Computed values

compound	space group	functional	result
trigonal WNbC	P-3m1	optB86b-vdW	formation energy from the elements -0.33 eV per atom
cubic KNa₂P	Fm-3m	optPBE-vdW	mean atomic volume 23.6 Å³/atom